Computed values

- otherwise H-passivated Si(001)-2×1 surface with non-rebonded SB steps, reaction H2O(g) → OH* + H* (dissociative adsorption) at two neighbouring atoms of a step's edge (bare Si and bare Si), 4.73 nm² surface cell: r2SCAN+rVV10 (remark: not checked against measurements) adsorption energy prior to reaction, negative for binding -0.89 eV, energy change on going from the separated reactants to the product -2.90 eV
- α-cristobalite SiO2(101) with 4.9 single silanols per nm², reaction O-H* + SiMe3(NMe2) → O-SiMe3* + HNMe2 (first ligand exchange), 1.63 nm² cell: RPBE//r2SCAN+rVV10 (remark: not checked against measurements) adsorption energy prior to reaction, negative for binding -0.02 eV, E(separated products) − E(separated reactants) -0.62 eV, energy change from separated reactants to products still adsorbed on the surface -0.86 eV, desorption energy of the gaseous product 0.24 eV